DFT results

Within ωB97X-D3(BJ), gaseous MgH(vinyl) (name: hydrido(vinyl)magnesium) is found to have a Mg partial atomic charge (Hirshfeld) of 0.60 e, a Hirshfeld charge on the terminal H atom bonded to the central Mg of -0.25 e and a Hirshfeld charge of the vinyl ligand of -0.35 e.

gaseous MgCp(SH)⁺ (doublet, cation of: (cyclopentadienyl)(sulfanyl)magnesium) was studied in ωB97X-D3(BJ), where its Mg partial atomic charge (Hirshfeld) equals 0.62 e, its Hirshfeld partial charge on the cyclopentadienyl (Cp) ligand equals 0.58 e, its Hirshfeld charge of the sulfanyl group equals -0.20 e, its net Hirshfeld spin population at the Mg site equals 0.05, its Hirshfeld spin population ρ_s(Cp) equals 0.92 and its Hirshfeld spin population on the sulfanyl ligand equals 0.03.

gaseous MgF(OH) (name: fluoro(hydroxo)magnesium) was studied in ωB97X-D3(BJ), where its Mg partial atomic charge (Hirshfeld) equals 0.82 e, its F partial atomic charge (Hirshfeld) equals -0.44 e and its q_Hirshfeld(OH) equals -0.38 e.

gaseous Mg(OH)2⁻ (doublet, anion of: dihydroxomagnesium) was studied in ωB97X-D3(BJ), where its Mg partial atomic charge (Hirshfeld) equals -0.02 e, its sum of the O and H Hirshfeld charges in each hydroxo ligand equals -0.49 e, its net Hirshfeld spin population at the Mg site equals 0.87 and its Hirshfeld N_α − N_β for each hydroxo ligand equals 0.07.

gaseous Mg(iPr-amd)⁺ (singlet, cation of: (N,N'-diisopropylacetamidinato)magnesium) was studied in ωB97X-D3(BJ), where its Mg partial atomic charge (Hirshfeld) equals 0.97 e and its Hirshfeld charge on the N,N'-diisopropylacetamidinato ligand equals 0.04 e.

Within ωB97X-D3(BJ), gaseous MgEt(NH2)⁺ (doublet, cation of: amido(ethyl)magnesium) is found to have a Mg partial atomic charge (Hirshfeld) of 0.85 e, a net Hirshfeld charge on the Et ligand of 0.40 e, a net charge on the amido ligand from Hirshfeld population analysis of -0.26 e, a net Hirshfeld spin population at the Mg site of 0.12, a Hirshfeld spin population of the C2H5 ligand of 0.86 and a Hirshfeld spin population ρ_s(amido) of 0.02.

gaseous Mg(SMe)2⁻ (doublet, anion of: bis(methanethiolato)magnesium) was studied in ωB97X-D3(BJ), where its Mg partial atomic charge (Hirshfeld) equals 0.03 e, its least positive Hirshfeld charge on one methanethiolato ligand equals -0.52 e, its most positive Hirshfeld charge on one methanethiolato ligand equals -0.51 e, its net Hirshfeld spin population at the Mg site equals 0.81, its lowest Hirshfeld spin population on one methanethiolato ligand equals 0.07 and its highest Hirshfeld spin population on one methanethiolato ligand equals 0.12.

Within ωB97X-D3(BJ), gaseous Mg(EtCp)⁺ (singlet, cation of: (ethylcyclopentadienyl)magnesium) is found to have a Mg partial atomic charge (Hirshfeld) of 0.86 e and a Hirshfeld group charge of the ethyl-substituted Cp ligand of 0.15 e.

gaseous Mg(OAc)2⁺ (doublet, rearranged, cation of: bis(acetato)magnesium) was studied in ωB97X-D3(BJ), where its Mg partial atomic charge (Hirshfeld) equals 0.86 e and its net Hirshfeld spin population at the Mg site equals 0.00.

gaseous MgCpBr (name: bromo(cyclopentadienyl)magnesium) was studied in ωB97X-D3(BJ), where its Mg partial atomic charge (Hirshfeld) equals 0.57 e, its Hirshfeld partial charge on the cyclopentadienyl (Cp) ligand equals -0.21 e and its Br partial atomic charge (Hirshfeld) equals -0.36 e.

gaseous Mg(OH)(OEt) (name: ethoxo(hydroxo)magnesium) was studied in ωB97X-D3(BJ), where its Mg partial atomic charge (Hirshfeld) equals 0.79 e, its q_Hirshfeld(OH) equals -0.39 e and its q_Hirshfeld(OEt) equals -0.41 e.

Within ωB97X-D3(BJ), gaseous Mg(allyl)2⁻ (doublet, rearranged, anion of: bis(allyl)magnesium) is found to have a Mg partial atomic charge (Hirshfeld) of 0.09 e and a net Hirshfeld spin population at the Mg site of 0.80.

Within ωB97X-D3(BJ), gaseous Mg(iPr)Cl⁺ (doublet, cation of: chloro(isopropyl)magnesium) is found to have a Mg partial atomic charge (Hirshfeld) of 0.79 e, a q_Hirshfeld(iPr) of 0.50 e, a Cl partial atomic charge (Hirshfeld) of -0.28 e, a net Hirshfeld spin population at the Mg site of 0.11, a Hirshfeld spin population on the isopropyl ligand of 0.88 and a net Hirshfeld spin population at the Cl site of 0.01.

Within ωB97X-D3(BJ), gaseous Mg(O2CH)⁻ (singlet, anion of: (formato)magnesium) is found to have a Mg partial atomic charge (Hirshfeld) of -0.39 e and a Hirshfeld charge on the formato ligand of -0.61 e.

gaseous Mg(SH)2 (name: bis(sulfanyl)magnesium) was studied in ωB97X-D3(BJ), where its Mg partial atomic charge (Hirshfeld) equals 0.61 e and its Hirshfeld charge per sulfanyl ligand equals -0.31 e.

gaseous Mg(OMe)⁻ (singlet, anion of: methoxomagnesium) was studied in ωB97X-D3(BJ), where its Mg partial atomic charge (Hirshfeld) equals -0.45 e and its methoxy group Hirshfeld charge q(OMe) equals -0.56 e.

gaseous Mg(NH2)(OiPr) (name: amido(isopropoxo)magnesium) was studied in ωB97X-D3(BJ), where its Mg partial atomic charge (Hirshfeld) equals 0.74 e, its net charge on the amido ligand from Hirshfeld population analysis equals -0.35 e and its Hirshfeld charge q(OiPr) equals -0.39 e.

Within ωB97X-D3(BJ), gaseous MgH(NH2) (name: amidohydridomagnesium) is found to have a Mg partial atomic charge (Hirshfeld) of 0.60 e, a Hirshfeld charge on the terminal H atom bonded to the central Mg of -0.25 e and a net charge on the amido ligand from Hirshfeld population analysis of -0.35 e.

Within ωB97X-D3(BJ), gaseous MgI(NH2)⁻ (doublet, anion of: amidoiodomagnesium) is found to have a Mg partial atomic charge (Hirshfeld) of -0.01 e, an I partial atomic charge (Hirshfeld) of -0.53 e, a net charge on the amido ligand from Hirshfeld population analysis of -0.46 e, a net Hirshfeld spin population at the Mg site of 0.86, a net Hirshfeld spin population at the I site of 0.08 and a Hirshfeld spin population ρ_s(amido) of 0.06.

Within ωB97X-D3(BJ), gaseous Mg(SiH3)2⁻ (doublet, anion of: bis(silyl)magnesium) is found to have a Mg partial atomic charge (Hirshfeld) of -0.02 e, a Hirshfeld charge on each silyl ligand of -0.49 e, a net Hirshfeld spin population at the Mg site of 0.75 and a Hirshfeld spin population on each silyl ligand of 0.12.

gaseous MgO⁻ (doublet, anion of: magnesium monoxide) was studied in ωB97X-D3(BJ), where its Mg partial atomic charge (Hirshfeld) equals -0.20 e, its O partial atomic charge (Hirshfeld) equals -0.80 e, its net Hirshfeld spin population at the Mg site equals 0.67 and its net Hirshfeld spin population at the O site equals 0.33.

gaseous Mg(NH2)2⁻ (doublet, anion of: diamidomagnesium) was studied in ωB97X-D3(BJ), where its Mg partial atomic charge (Hirshfeld) equals -0.05 e, its charge on each amido ligand (Hirshfeld) equals -0.48 e, its net Hirshfeld spin population at the Mg site equals 0.87 and its Hirshfeld spin population on each NH2 ligand equals 0.06.

Within ωB97X-D3(BJ), gaseous MgHCl (name: chlorohydridomagnesium) is found to have a Mg partial atomic charge (Hirshfeld) of 0.61 e, a H partial atomic charge (Hirshfeld) of -0.23 e and a Cl partial atomic charge (Hirshfeld) of -0.38 e.

Within ωB97X-D3(BJ), gaseous MgCp(SH)⁻ (doublet, anion of: (cyclopentadienyl)(sulfanyl)magnesium) is found to have a Mg partial atomic charge (Hirshfeld) of 0.06 e, a Hirshfeld partial charge on the cyclopentadienyl (Cp) ligand of -0.56 e, a Hirshfeld charge of the sulfanyl group of -0.51 e, a net Hirshfeld spin population at the Mg site of 0.74, a Hirshfeld spin population ρ_s(Cp) of 0.15 and a Hirshfeld spin population on the sulfanyl ligand of 0.11.